alpha-Al2O3 (R-3c), Ge on Al's site next to a vacancy of Al, charge 0, spin 1, about C1 symmetry, nucleus: Al with 6 O at 1.82 to 2.00 Å, 1.93 Å from the atom with the most spin by r²SCAN on HSE06 geometries (remark: the ground state is unsure; the isotropic part lacks core polarization) → ²⁷Al isotropic hyperfine coupling constant -10.4 MHz, ²⁷Al anisotropic hyperfine constant b (A∥ = a + 2b) 0.51 MHz
AlN, Ge atom occupying a N lattice site, charge +2, spin 3/2, about C3v symmetry, nucleus: Al with 4 N at 1.86 to 1.90 Å, 4.9 Å from the atom with the most spin, mean of 6 alike by HSE (remark: the isotropic part lacks core polarization) → ²⁷Al isotropic hyperfine coupling constant 2.54 MHz, ²⁷Al anisotropic hyperfine constant b (A∥ = a + 2b) 0.59 MHz